Simulation summary

At the r2SCAN level, an O interstitial defect (O(i)) in Nb2N (space group P-31m, No. 162) (energetically preferred site, O with 6 Nb and 2 N neighbors) shows a QTAIM atomic charge q(O) of -1.37 e and a Bader atomic volume of oxygen of 8.6 Å3.

According to rev-vdW-DF2, the reaction Rh(EtCp)(CO)2* → Rh(CO)2* + (EtCp)* on Rh(111) precovered with 10.2 H per nm² (1.57 nm² cell) (remark: DFT didn't follow the whole path) has a Rh-C bond length in the transition state (breaking bond) of 2.23 angstrom, a modulus of the imaginary harmonic frequency of the transition structure on a rigid slab of 19 cm^-1, a q_Bader(ads) at the TS of -0.09 e and a zero-point energy correction to the forward activation energy of -0.07 eV.

According to RPBE on r2SCAN geometries, K diffusing by the vacancy mechanism in CoSi2 (space group Fm-3m, No. 225) (substituting for Si, as a complex with a vacant Si site) (remark: the same calculation in r2SCAN missed its lab check; an upper bound) has an activation energy of diffusion at a fixed vacancy concentration of -0.53 eV.

At the HSE06 + one-dimensional multiphonon theory level, Sb on the Al site (Sb(Al)) in rhombohedral LaAlO3 (total magnetic moment 1 μB for q = +1 and 0 μB for q = 0) (remark: one charge is never the lowest (negative U); other routes probably dominate; such values missed their lab check badly, and real capture can be far faster) shows an electron-capture cross section of the +1 charge state at room temperature, direct multiphonon process of 2.2e-17 cm², an electron-capture cross section of the +1 charge state at 150 K, direct multiphonon process of 5e-17 cm², an electron-capture cross section of the +1 charge state at 450 K, direct multiphonon process of 1.3e-17 cm², a direct multiphonon rate coefficient for electron capture at room temperature into the defect with initial charge q = +1 of 3.4e-10 cm³/s and a thermal activation energy of σn near 300 K, electron capture at q = +1 of -0.03 eV.

According to r2SCAN molecular dynamics, one impact of a neutral 25 eV Kr atom on bare (110) face of W (impacting along the normal, in-plane distances 0.87 Å from the uppermost W and 0.84 Å from an W 2.1 Å below the top, at 0 K) (remark: not checked against measurements; one trajectory, not a mean) has a number of slab bonds that remain broken of 0.00.

At the HSE06 level, Zr on the La site neighboring an O self-interstitial (Zr(La)–O(i)) in A-type La2O3 (charge 0, spin 1/2, about Cs symmetry, nucleus: O with 1 Zr at 2.02 Å, 1 O at 2.12 Å and 2 La at 2.47 Å, part of the defect, 2.12 Å from the atom with the most spin) (remark: this charge is never the stable one) shows a ¹⁷O HFC principal value Aii (lowest in magnitude) of -7.11 MHz, an intermediate-magnitude principal value of the ¹⁷O hyperfine tensor of -8.19 MHz, a ¹⁷O HFC principal value Aii (greatest in magnitude) of -225 MHz and a core-polarization contribution to the ¹⁷O isotropic hyperfine coupling constant of 62.5 MHz.

According to r2SCAN, C on the O site (C(O)) in zircon (ZrSiO4) (remark: this charge state isn't settled) has a Bader charge of the C atom in charge state +6 of 2.34 e, a Bader charge of the C atom in charge state +4 of 1.17 e, a Bader charge of the C atom in charge state +1 of -0.77 e, a Bader charge of the C atom in charge state 0 of -1.35 e, a Bader charge of the C atom in charge state -1 of -1.76 e and a Bader charge of the C atom in charge state -2 of -2.13 e.

According to r2SCAN, V_O with added H near the a-SiO2/a-InGaZnO4 interface (in the amorphous SiO2, 1.5 Å away from interface 2) (remark: one site in one model; includes a wider rearrangement of the stack; an unsure charge correction; the passivant doesn't stay bonded at the defect; binding against interstitial H probably comes from the glass's unlike sites, not an attraction; not checked against measurements) has a binding energy of H relative to interstitial H at 4.1 Å into the amorphous SiO2, positive for bound, EF at the a-InGaZnO4 midgap of 0.97 eV.

At the r2SCAN on r2SCAN+rVV10 geometries level, a vacuum-separated Hf0.5Zr0.5O2 (001) slab containing 4 cation planes and constructed from the non-centrosymmetric orthorhombic structure (space group Pca2_1) (polar c axis, layer-by-layer Hf/Zr ordering, 2 adsorbed H2O per face per 26 Å² surface unit cell) (remark: the same calculation in r2SCAN+rVV10 missed its lab check; includes the effect of the field from its faces' net charge; it may have no barrier to the lower form; rough, as the bare film leaves this phase; only metastable) shows an adsorption energy per H2O relative to the bare film (negative if favorable) of -1.258 eV.

According to r2SCAN with HSE06 band edges, a Fe interstitial defect (Fe(i)) in YAG (Y3Al5O12) (remark: a lower state may be missing; the carriers may be the host's own; a charge may not be stable) has a most positive thermodynamically stable charge state of 4 e.

At the RPBE level, a single P adatom on Os(0001) (remark: the same calculation in r2SCAN+rVV10 missed its lab check on barriers) shows an Ed (hopping, easiest direction) of 0.500 eV.

At the CCSD(T)//ωB97X-D3(BJ) level, the gas-phase dissociation HNsBu2 → NsBu2 + H (parent molecule: di-sec-butylamine) (remark: not checked against measurements) shows a ΔE_diss(0 K) of 3.92 eV.

According to r2SCAN with a full core hole, an O atom (neighbours Ga at 1.92 Å (which has 4 O), In at 2.19 Å (6 O), In at 2.21 Å (5 O), In at 2.43 Å (6 O); 2.69 Å from the defect) at an O vacancy (charge +2; the missing O was bonded to 3 In and 1 Zn; nearest metals In at 2.2 Å, Zn at 2.4 Å, In at 2.4 Å, In at 2.5 Å and Zn at 2.8 Å) in a-InGaZnO (In:Ga:Zn = 2:1:3) (remark: such values missed their lab check; a learned potential made the glass) has a ΔE_onset (O K-edge XAS, relative to the same atom without the defect) of -0.01 eV and an O K-edge NEXAFS centroid shift referenced to the same atom without the defect of -0.45 eV.

According to r2SCAN, CdSe (space group F-43m) (in shear on (111) along [11-2], other stresses relaxed) (remark: on a k-mesh that may miss the band edges) has a calculated E_gap (shear strain = 0%) of 1.03 eV, a calculated E_gap (shear strain = 1.4%) of 1.00 eV, a calculated E_gap (shear strain = 3.5%) of 0.96 eV, a calculated E_gap (shear strain = 7%) of 0.90 eV, a calculated E_gap (shear strain = 10.5%) of 0.85 eV and a calculated E_gap (shear strain = 14%) of 0.81 eV.

At the DD-PBE0 on HSE06 geometries level, Ir on Al's site in wurtzite AlN (space group P63mc) (charge -1, spin 3/2, about C3v symmetry, nucleus: Al with 4 N at 1.89 Å, 5.12 Å from the atom with the most spin) shows a ²⁷Al quadrupolar coupling constant of 0.81 MHz and a Voronoi atomic spin population ρ of 0.004 electrons.

At the rev-vdW-DF2 level, the band of the bend of OH bonded to two Hf (mixed with the rock of CH3 bonded to Si; the lower in wavenumber of 2 such; 2 modes per cell) at the reacting site after the step O-H* + SiMe3(NMe2) → O-SiMe3* + HNMe2 on amorphous HfO2 with 6.7 OH per nm² (1.2 nm² cell) (remark: not checked against measurements; one small patch, and a learned potential made the glass; the product may have lower forms) shows a per-cell infrared absorption intensity for light polarized normal to the surface of 20 km/mol.

According to rev-vdW-DF2, N/Co(0001) (ferromagnetic) (nitrogen overlayer of 4.2 atoms/nm² (2 per cell), most loosely bound atom at its most stable binding site, others left adsorbed) has a h_N above the clean-surface top atomic plane of 1.03 angstrom, a N–Co nearest-neighbour distance of 1.76 angstrom, a distance between N and its nearest N neighbour in the adsorbed layer of 4.28 angstrom, an atoms-in-molecules (AIM) charge of nitrogen of -0.78 e and a change in slab magnetic moment of -4.1 μB.

According to r2SCAN + transition-state theory with a kT/h prefactor, a Si dangling bond (backed by two Si and one O) near the interface of HfSiO4 on Si(001) (0.7 Å into the Si from interface 1, the upper (001) face of Si against HfSiO4, total charge 0, reaction: Si• + H2O → Si-OH + H) (remark: one path at one site in one model; the released atom ends up bonded, not free; more than one step, with one saddle converged; not checked against measurements) has a log10 of the ZPE-corrected reverse rate constant in s⁻¹ at 125 °C of 1.1 and a log10 of the ZPE-corrected reverse rate constant in s⁻¹ at 400 °C of 6.2.

According to r2SCAN+rVV10, the etch step (*Ge)2(*GeF)GeF + H2O(g) → (*Ge)2(*GeF)Ge(OH) + HF(g) (H2O replacing F) on Ge(100)-2×1 with the dangling bond of every dimer atom saturated by one F (1.28 nm² supercell) has a ZPE correction to the activation energy from the adsorbed state of -0.01 eV, a ZPE(TS) − ZPE(separated reactants) of 0.07 eV, a ZPE(adsorbed reactant state) − ZPE(separated reactants) of 0.08 eV and a ZPE contribution to the overall reaction energy (reactants and products both separated) of -0.02 eV.

According to BEEF-vdW on rev-vdW-DF2 geometries, an ordered monolayer of C6H6O (R-OH → RO* + H*, R = phenyl, H* on a surface anion) on bare α-Al2O3(1-102) (4.11 molecules per nm², 2 per cell) (remark: not checked against measurements) has an energy of reaction per attached molecule starting from the unfunctionalised substrate and the gas (negative if downhill) of -1.65 eV.

According to r2SCAN, a Ga atom (neighbours O at 1.87, 1.93, 1.94 and 1.95 Å; H at 1.78 Å; nearest metal Ga at 3.02 Å; 1.78 Å from the defect) at an O vacancy holding two H (charge 0; as two H on metals; the missing O was bonded to 2 In, 1 Ga and 1 Zn; nearest metals Zn at 1.7 Å, Ga at 2.0 Å, In at 2.8 Å, In at 2.8 Å and In at 3.2 Å) in a-InGaZnO (In:Ga:Zn = 3:2:1) (remark: such values missed their lab check; a learned potential made the glass; includes a lasting rearrangement of the glass) has a ⁷¹Ga NMR quadrupolar coupling parameter C_Q of 20.1 MHz and an asymmetry parameter of the nuclear quadrupole interaction of 0.39.

According to RPBE on rescaled rev-vdW-DF2 geometries, one Pd-for-Si substitution 4.2 Å deep in TaSi2(10-12) with Si termination (remark: the same calculation in rev-vdW-DF2 missed its lab check on pure metals) has a substitution energy of Pd for Si relative to bulk Pd and bulk Si of 1.19 eV.

At the rev-vdW-DF2//r2SCAN+rVV10 level, the reaction N-Ta(NMe2)4* + H → N-Ta(NMe2)3(NMeCH2)* + H2 (hydrogen abstraction by a radical; following N-H* + Ta(NMe2)5 → N-Ta(NMe2)4* + HNMe2; the grafted Ta is bonded to one N of the surface) on θ-TaN(0001), with a full layer of NH in the places of the next N (0.89 nm² cell) (remark: not checked against measurements; its electronic state is in doubt) shows an activation barrier from the adsorbed state of -0.02 eV, a transition state energy with respect to the isolated reactants of -0.21 eV, a reverse activation barrier measured from the adsorbed final state of 0.93 eV and an overall reaction barrier, maximum energy rise from any state to a subsequent state, including product desorption of 0.07 eV.

At the PBE0-D3(BJ)/SMD//B3LYP-D4 level, acid-promoted Hf-O bond hydrolysis of Hf(OH)3-OSi(OH)3 by H3O⁺ in aqueous solution (cluster model of Hf silicate) (microsolvated by 3 additional H2O, c(etchant) = 1 mol/L, bond hydrolysis) (remark: this method missed its lab check; the metal has fewer neighbors than in many solids, so may react far more easily than its film; the metal may hold too few waters; ωB97M-V's barriers on metals are below measured ones; forms with a further bridge, which can be much lower, were left out) shows a Gibbs free energy barrier at 25 °C (largest rise from the reactants or any preceding minimum) of 59.3 kJ mol⁻¹ and a log10 of the pseudo-first-order Eyring rate constant per bond in s⁻¹ at 25 °C and 1 mol/L etchant of 2.4.

According to HSE06, Si substituting for Se in free-standing monolayer 1T-SnSe2 (remark: the same atoms are lower as another defect; such values missed their lab check) has an E(-2/0) - E_VBM of 2.04 eV, an E_CBM - E(-2/0) of -0.52 eV and a (0/-2) transition level referenced to vacuum of -4.53 eV.

According to r2SCAN, Ar at a vacancy trap on the Ni sublattice of Ni2Si (space group Pnma, No. 62) (lowest in energy of the symmetry-distinct Ni sites, Ar coordination: 10 Ni + 6 Si) (remark: rough, from a coarse k-mesh) has a defect relaxation volume of 15.0 Å3.

According to PBEsol, the band of the antisymmetric Ge-O stretch of OH bonded to Ge (mixed with the Ge-O stretch of O bonded to Ge and Hf; torsion of OH bonded to Ge; one mode per cell) at the reacting site after the step Ge-O-H* + Hf(NMe2)4 → Ge-O-Hf(NMe2)3* + HNMe2 (earlier: GeCl4 binds at O-H and loses Cl as HCl, then H2O replaces the grafted group's Cl with OH, releasing HCl (three times)) on α-cristobalite SiO2(101) with 4.9 single silanols per nm² (1.6 nm² cell) (remark: the product may have lower forms) has a mean bond length ⟨r⟩ of the stretching bonds of 1.746 angstrom.

At the HSE06 level, Ga on the Ge site neighboring Si on the Ge site (Ga(Ge)–Si(Ge)) in tetragonal GeO2 (charge 0, spin 1/2, about Cs symmetry, nucleus: Ge with 6 O at 1.87 to 1.92 Å, 4.27 Å from the atom with the most spin, mean of 2 alike) (remark: the isotropic part lacks core polarization) shows a principal HFCC A(⁷³Ge), smallest in magnitude of 1.63 MHz, a germanium-73 hyperfine tensor eigenvalue with the middle absolute value of 1.93 MHz and a ⁷³Ge principal hyperfine coupling constant (largest in magnitude) of 1.95 MHz.

At the PBE0-D3(BJ)//ωB97X-D3(BJ) level, the gas-phase dissociation AsCl2(OiPr) → AsCl(OiPr) + Cl (remark: not checked against measurements) shows a ΔE_diss(0 K) of 3.39 eV.

According to HISS, F on N's site with added H near the interface of Al2O3 on GaN(0001) (4.7 Å into the GaN from interface 1, the Ga face, (0001), of GaN against Al2O3) (remark: one site in one model; a metastable level in HSE06; its depth differs with its charge; the same calculation in HSE06 missed its lab check) has an Et − Ev (+3/+2), GaN of 3.06 eV and an Et − Ev (+2/+1), GaN of 0.51 eV.

According to PBEsol ΔSCF on r2SCAN+rVV10 geometries, a surface Al atom (bonded to 9 Al, and to Ta of the adsorbate; level with the adsorbate-free surface's top heavy atom) beside intact adsorbed TaCl5 on Al(111) (clean surface) (surface coverage 0.91 nm⁻²) (remark: its lab check passed, but had no case like this) has a BE(Al 2p3/2) relative to the Fermi edge with single-line experimental calibration of 72.50 eV and an Al 2p3/2 binding energy shift relative to the substrate peak of -0.15 eV.

According to B2GP-PLYP-D3(BJ)//ωB97X-D3(BJ), the gas-phase ion-pair formation e⁻ + PCl2(hmds) → PCl(hmds)⁺ + Cl⁻ + e⁻ (hmds: bis(trimethylsilyl)amido) (remark: not checked against measurements) has a thermochemical threshold Eth(0 K) of 6.18 eV.